With HSE06 on r2SCAN geometries, we obtain for an O atom (bonded to 3 In and 1 Ga; 2.88 Å from the defect) at an O vacancy holding one H (charge -1; as H on metal; the missing O was bonded to 3 In and 1 Zn; nearest metals In at 1.7 Å, In at 2.0 Å, In at 2.3 Å, In at 3.5 Å and In at 3.9 Å) in amorphous In-Ga-Zn-O (In:Ga:Zn = 10:1:1) (remark: such values missed their lab check; a learned potential made the glass; it may ionize in a larger cell; metals trap two of the electrons, and in HSE06 such forms are almost never as stable as charge +1) a ¹⁷O C_Q of -3.38 MHz.

Calculations on La replacing In (LaIn) in ZnInGaO4 in R3m (ordered structural model, uncharged defects at 1 × 10²⁶ m⁻³, orientation-averaged) with r2SCAN + T-matrix and Boltzmann transport (remark: this method missed its lab check; the real, disordered material conducts heat much less well) yield a lattice thermal conductivity κL at 300 K in the mass-only approximation for defect scattering of 24.5 W/(m K) and a lattice thermal conductivity at 300 K with defect scattering from force-constant changes only of 22.6 W/(m K).

With one-shot HSE06 on r2SCAN+rVV10 orbitals and geometries, we obtain for a slab model of the monoclinic ZrO2 (-111) surface (P21/c, free-standing, 6 cation layers) (bare, doped with 1 Al for Zr and 1 interstitial H per 44 Å² cell, dopants in the outermost cation layer) (remark: not checked against measurements; the k-mesh can miss a band edge) an ionisation energy at the face closer to the dopants of 7.39 eV, an IE (face away from the dopants) of 7.60 eV, an E_vac − E_CBM at the surface near the dopants of 2.27 eV, an electron affinity χ on the far side of the film of 2.48 eV and a theoretical electronic band gap (counting any surface states) of 5.12 eV.

With PBEsol, we obtain for the Σ = 3 [1-10] (771)//(113) asymmetrical tilt boundary in NaCl-type MgO (remark: not checked against measurements) a work of separation, W_sep of 2.58 J m⁻².

Calculations on a restructured amorphous Si3N4 surface bearing NH2 and NH following exchange of 0.9 NH2 per nm² for bromine (1.16 nm^2 surface supercell) with HSE06//r2SCAN+rVV10 (remark: one patch of a glass that a learned potential made) yield a VBM of the upper half of the slab vs. vacuum of -6.04 eV and a CBM of the slab's upper half vs. vacuum of -0.97 eV.

Calculations on a surface O atom (bonded to O and 3 Zr; 2.5 Å below the adsorbate-free surface's top heavy atom; O-O 1.48 Å, O-Zr 2.21 to 2.28 Å) beside reacted F2 (split into 2 × F (on Zr)) on clean monoclinic ZrO2(-111) surface (θ = 0.75 nm⁻²) with r2SCAN on r2SCAN+rVV10 geometries (remark: other products may be lower) yield a ground-state QTAIM charge of O of -0.72 e.

With RPBE//rev-vdW-DF2, we obtain for atomic I adsorbed on N-terminated ε-TaN(10-11) (remark: the same calculation in rev-vdW-DF2 missed its lab check) a chemisorption or physisorption energy (negative if bound) of -3.20 eV and a formation energy (reference species: HI(g), H2(g)) of -2.17 eV.

With scalar-relativistic CCSD(T), we obtain for a single gas-phase pair of neutral In and Pb atoms (lowest state found, referenced to the free atoms) (remark: not checked against measurements; lacks spin-orbit coupling, which matters here) a two-body interaction energy at 1.2 Å separation of 146.6 eV, a two-body interaction energy at 1.3 Å separation of 94.75 eV, a two-body interaction energy at 1.4 Å separation of 61.38 eV, a two-body interaction energy at 1.5 Å separation of 39.88 eV, a two-body interaction energy at 1.6 Å separation of 25.90 eV and a two-body interaction energy at 1.8 Å separation of 10.62 eV.

Calculations on nitrogen substituting for oxygen in amorphous indium gallium oxide with In:Ga = 1:2 (on O site, pre-defect bond distances to Ga/In/In = 1.83/2.06/2.15 Å) with r2SCAN (remark: a learned potential made the glass; not checked against measurements, and a related check on crystals missed; one site in one model) yield a trap level Et − Ev (1+/1−) of 1.10 eV.

Calculations on the elementary step Si2H6_ad → 2 SiH3_ad on Mo(110) with a F precoverage of 10.7 × 10¹⁴ atoms/cm² (cell cross-section 1.12 nm^2) with harmonic transition-state theory on r2SCAN+rVV10//rev-vdW-DF2 (remark: the same calculation in rev-vdW-DF2 missed its lab check on clean surfaces' barriers; the layer has a lower arrangement that the search missed; any barrier to entering the layer is left out; only an estimate, as no saddle converged; further bonds break past the saddle) yield a log10 of the reactive uptake coefficient at 300 °C, excluding site blocking by the layer of 0.0.

With RPBE//rev-vdW-DF2, we obtain for Al(N(CH3)2)2 adsorbed on Al-terminated θ-CuAl2(001) (remark: the same calculation in rev-vdW-DF2 missed its lab check) a ΔEf [Al(s), CH4(g), NH3(g), H2(g) reference] of 3.54 eV.

With r2SCAN, we obtain for interstitial O next to interstitial O in HfO2 in Pca21 (in its lowest form at each charge) (remark: not checked against measurements) a lowest eigenvalue of the elastic dipole tensor in charge state +2, with the Fermi level at the VBM (positive for lattice expansion) of 13.6 eV, a middle principal elastic dipole moment at charge +2, Fermi level at VBM (sign convention: positive expands the crystal) of 23.0 eV and a largest principal value of the elastic dipole tensor in charge state +2 with the Fermi level at the VBM (positive for lattice expansion) of 35.8 eV.

With r2SCAN ΔSCF, we obtain for a C–O defect pair (C_Al–O_i) in α-Al2O3 in R-3c (charge +1, atom: C with 4 O at 1.38 to 1.42 Å, part of the defect) (remark: such values missed their lab check) an initial-state contribution to the C 1s core-level shift relative to substitutional C on the Al site in charge state +1 of 0.04 eV.

With CCSD(T)//ωB97X-D3(BJ), we obtain for the gas-phase dissociative ionization e⁻ + nPrCOOH → CH3CH2CH2CO + OH⁺ + 2 e⁻ (parent molecule: butyric acid) a 0 K thermochemical threshold energy of 17.55 eV.

Calculations on Si3Ge:Ga (P-4m2, 4.17% of Si sites, [Ga] = 1.5×10²¹ cm⁻³) (ordered alloy, periodic array of neutral dopants, site beside 2 Si and 2 Ge, at the undoped r2SCAN lattice, site symmetry mm2, no spin-orbit coupling) with HSE06 on r2SCAN geometries (remark: not checked against measurements; another form is close in energy, and other methods may prefer it) yield a cell volume times rms matrix element of the dopant potential between valence states separated by 0.81 Å⁻¹ and lying 0.34 eV from the band edge of 110 eV Å³.

With ωB97X-D3(BJ), we obtain for an intermediate of the gas-phase ligand exchange TaCl5 + AlH3 → TaHCl4 + AlH2Cl (singlet, with both the old and the new bonds) a tantalum–chlorine distance for the bond that the reaction cleaves of 2.55 Å, a MBO(Ta–Cl) for the bond broken during the reaction of 0.54, an aluminum–hydrogen distance for the bond that the reaction cleaves of 1.71 Å, a MBO(Al–H) for the bond broken during the reaction of 0.39, a Ta–H separation for the bond created by the reaction of 1.89 Å and a Mayer bond order (MBO) of the Ta–H bond created during the reaction of 0.51.

Calculations on the reaction O-H* + Ru(EtCp)(dmpd) → O-Ru(dmpd)* + EtCpH (Ru(EtCp)(dmpd) = (2,4-dimethylpentadienyl)(ethylcyclopentadienyl)ruthenium) on SiOCH, modeled as methylated amorphous SiO2 with 2.8 Si-CH3 and 1.4 OH per nm² (simulation cell cross-section 1.45 nm²) with r2SCAN+rVV10 (remark: not checked against measurements; one patch of a glass that a learned potential made; the slab may have a lower form) yield an E(adsorbed products) − E(separated reactants) of 0.25 eV, a reaction energy to the fully separated products, referenced to the separated reactants of 1.85 eV and an E_des of the gaseous product of 1.60 eV.

With r2SCAN, we obtain for interstitial Cu in Ti2AlC in P63/mmc (remark: not checked against measurements) a solution energy of Cu relative to bulk Cu of 0.25 eV.

Calculations on gaseous n-Si4H10 (name: tetrasilane) with PBE0-D3(BJ)//ωB97X-D3(BJ) (remark: this method's mean absolute error is over its lab check's limit) yield an AEA of 0.26 eV.

Calculations on the net ALD reaction RhF6(g) + 3/2 SiH4(g) → Rh(s) + 3 H2(g) + 3/2 SiF4(g) with ωB97M(2) with measured sublimation enthalpies (remark: the same calculation in ωB97M-V missed its lab check) yield a reaction enthalpy at 298 K of -17.74 eV.

With r2SCAN, we obtain for a Ga atom (bonded to 5 O at 1.86 to 1.99 Å) in amorphous InGaO_x (In/Ga = 3/1) (no defects, quench #4) (remark: such values missed their lab check; a learned potential made the glass) a ⁷¹Ga C_Q of 16.1 MHz and an electric-field-gradient (EFG) asymmetry η of 0.47.

With PBEsol ΔSCF on HSE06 geometries, we obtain for a Ge atom (bonded to 4 Ge at 2.43 to 2.53 Å; 1.4 Å into the Ge from the interface) in a stack of GeO2 on Ge(001) (model 2) (remark: atoms' shifts narrowly missed their lab check; one small model of the interface) a ΔEB(Ge 2p) referenced to the average line position inside the germanium of 0.07 eV, an initial-state (IS) term of the Ge 2p core-level shift (CLS) with the mean line inside the Ge taken as zero of 0.03 eV and a ΔBE(Ge 2p) from final-state screening (vs. germanium interior average) of 0.04 eV.

With PBE0-D3(BJ) on r2SCAN+rVV10 geometries, we obtain for the reaction P-O + H2 → P-H + H-O of one molecule with one P-O bond in phosphosilicate glass (PSG) with P:Si = 1:8 (Si32P4O74 model) (avg. over 3 typical bond sites) (remark: the same calculation in r2SCAN+rVV10 missed its lab check on reaction energies; the glass is a bond-switching model) an overall reaction energy from the free gas molecule and guest-free glass to the product (negative if downhill) of 0.43 eV.

Calculations on an O atom (bonded to 2 In and 1 Ga; 3.15 Å from the defect) at an O vacancy (charge 0; the missing O was bonded to 2 In, 1 Ga and 1 Zn; nearest metals In at 1.9 Å, In at 2.2 Å, Ga at 2.4 Å, Zn at 3.0 Å and Zn at 3.4 Å) in amorphous In-Ga-Zn-O (In:Ga:Zn = 2:1:3) with r2SCAN (remark: such values missed their lab check; a learned potential made the glass; includes a lasting rearrangement of the glass; the sign means little, as η is near 1) yield a ¹⁷O C_Q of -4.50 MHz and an electric-field-gradient (EFG) asymmetry η of 0.91.

With r2SCAN+rVV10, we obtain for the etch step (*Ge)2SiF2 + HF(g) → (*Ge)SiF3 + *GeH (HF breaking the Si-Ge back bond; once the site has reacted with 1 HF) on Si0.5Ge0.5(100)-(2×1), with one H on each dimer atom (at a site where one Si atom starts bonded to F at 1.60, F at 1.60, Ge at 2.37, Ge at 2.37 Å, 1.22 nm² cell) (remark: this method missed its lab check on barriers; a lower path may exist; one random arrangement of the alloy) an energy barrier from the adsorbed state of 1.37 eV, an ETS − E_separated reactants of 1.07 eV and a reverse reaction barrier of 2.23 eV.

With rev-vdW-DF2, we obtain for SiH3SiH(a) → SiH3(a) + SiH(a) at the Si-terminated NbSi2(10-12) surface a Si–Si distance at the transition state (breaking bond) of 3.33 Å, a magnitude of the imaginary frequency at the transition state in the rigid-slab approximation of 142 cm-1, a transition-state net Bader charge of the adsorbate of -0.54 e and an E_ZPE(TS) − E_ZPE(IS) of -0.01 eV.

Calculations on rock salt-type Ga0.75Sc0.25N:Lu (12.5% of cations) (fully relaxed Ga30Sc12Lu6N48 supercell, one special quasi-random structure) with r2SCAN+rVV10 (remark: not checked against measurements) yield an a-axis length of 4.369 Å.

Calculations on interstitial Si (Si_i) in cadmoselite (CdSe) with HSE06 (remark: a lower state may be missing; the guest may have taken a host atom's site; a further charge may be stable; this method missed its lab check) yield a highest stable defect charge state of 4 e.

Calculations on single Na atom on free-standing monolayer 1H-WSe2 with a single W vacancy (at the highest point of the minimum-energy path through the sheet) with r2SCAN+rVV10 yield a signed height from the midplane of the layer, positive above of 1.86 Å, an electrons lost by Na according to Bader charge analysis of 0.82 e, a site-projected moment of Na (Hirshfeld scheme) of 0.00 Bohr magnetons, a spin moment of the whole cell (N↑ − N↓) of 1 Bohr magnetons, a closest Na–Se distance of 2.49 Å and a structural deformation energy of the sheet of 1.36 eV.

With ωB97X-D3(BJ), we obtain for the reactant complex of the gas-phase reaction WF6 + SiH(NH2)3 → WHF5 + SiF(NH2)3 (singlet; second reactant: a molecular model of a hydride on nitride; surface modeled: silicon nitride) a tungsten–fluorine distance for the bond that the reaction cleaves of 1.88 Å, a MBO(W–F) for the bond broken during the reaction of 0.97, a silicon–hydrogen distance for the bond that the reaction cleaves of 1.47 Å, a MBO(Si–H) for the bond broken during the reaction of 0.98, a W–H separation for the bond created by the reaction of 3.75 Å and a Mayer bond order (MBO) of the W–H bond created during the reaction of 0.00.

Calculations on the gas-phase reaction Co(Me-amd)3 + H2O → Co(OH)(Me-amd)2 + HMe-amd (Me-amd: N,N'-dimethylacetamidinato) with transition-state theory on r2SCAN-D4//PBE0-D3(BJ) (remark: not checked against measurements; the saddle lies below the separated products; the program warned about an electronic state; the products need a change of spin; the barrier from the reactants' complex may be much higher) yield a log10 of the reaction frequency per molecule (s⁻¹) in 100 Pa of co-reactant at 200 °C of -2.7, a log10 of the reaction frequency per molecule (s⁻¹) in 100 Pa of co-reactant at 300 °C of -1.8 and a log10 of the reaction frequency per molecule (s⁻¹) in 100 Pa of co-reactant at 400 °C of -1.2.

Calculations on gaseous ReH2 (name: rhenium dihydride) with B2GP-PLYP-D3(BJ)//ωB97X-D3(BJ) (remark: a ground state's spin is unsure) yield a ΔE_elec (quartet − sextet) of 0.09 eV.